Simulation summary

With hybrid DFT (HSE06), we obtain for an N vacancy with added OH near the interface of Si3N4 on the polar faces of GaN (1.4 Å into the GaN from interface 1, the Ga face, (0001), of GaN against Si3N4) (remark: one site in one model; the passivant doesn't stay bonded at the defect; not checked against measurements) a dissociation energy into the defect plus a free OH radical (positive if bound), charge 0 conserved of 5.27 eV.
Calculations on an O vacancy with added OH near the interface of SiO2 on Si(001) (model 2) (0.8 Å into the Si from interface 1) with HISS (remark: one site in one model; a lower structure may be missing; not checked against measurements) yield a dissociation energy into the defect plus a free OH radical (positive if bound), charge 0 conserved of 2.87 eV, an E_b(OH) relative to the isolated OH radical, E_b > 0 if bound, E_F = E_V of Si of 4.46 eV, a binding energy (positive if bound) relative to a free OH radical, Fermi level at mid-gap of Si of 3.75 eV and a binding energy of OH relative to the free radical (positive = bound), Fermi energy at the Si conduction band edge of 3.05 eV.